Calculated properties

[r²SCAN] monoclinic Mg2SnSiN4 in Pm, No. 6: ΔE_mix vs. R3m MgSnN2 and R3m MgSiN2 = 21.96 meV per atom